Computed values

Within HSEsol, a neutral C interstitial in CaY2Cu2Al7 (C2/m) (36-atom cell) is found to have an electronic density of states near the Fermi level (within about 0.4 eV) of 0.278 states/eV per atom.